DFT results

- 2H-MoSe2 in P63/mmc, La on Mo's site: r²SCAN+rVV10 with HSE06 band edges (remark: less sure for a partly filled d or f shell; a charge may not be stable; this method missed its lab check) ε(2−/3−) − E$_{v}$ 1.20 eV, E$_{c}$ − ε(2−/3−) 0.20 eV
- gas-phase electron-impact dissociative ionization RuH$_{3}$ + e⁻ → H⁺ + RuH$_{2}$ + 2e⁻: B2GP-PLYP-D3(BJ)//ωB97X-D3(BJ) (remark: not checked against measurements) E$_{th}$ (thermochemical, 0 K) 16.03 eV
- IGZO (InGaZnO$_{4}$) in P2/m, Li–vacancy defect pair (Li$_{\mathrm{Zn}}$–Vac$_{\mathrm{O}}$), Ga and Zn ordered in rows, charge 0, spin 1/2, on the O site with 3 In and 1 Zn at a mean 2.12 Å, about Cs symmetry, nucleus: In with 6 O at 2.14 to 2.21 Å, 5.79 Å from the atom with the most spin: DD-PBE0 on HSE06 geometries (remark: this charge is never the stable one; the isotropic part lacks core polarization) A$_{iso}$(¹¹⁵In) 51.3 MHz, b(¹¹⁵In) (A∥ = a + 2b) 0.49 MHz
- alpha-quartz SiO2 in P3221, C on Si's site next to P on Si's site, charge 0, spin 1/2, about C1 symmetry, nucleus: O with 1 C at 1.35 Å and 1 Si at 1.61 Å, 1.35 Å from the atom with the most spin: DFT-HSE06 (remark: this charge is never the stable one) isotropic ¹⁷O hyperfine constant A$_{iso}$ -51.3 MHz, oxygen-17 anisotropic hyperfine constant b, defined by A∥ = a + 2b -14.9 MHz, C$_{Q}$(¹⁷O) -10.1 MHz, EFG asymmetry (V$_{xx}$ − V$_{yy}$)/V$_{zz}$ 0.04, net spin within the atom's Voronoi cell 0.087 electrons, l = 0 projected spin population in the atom's PAW sphere 0.005 electrons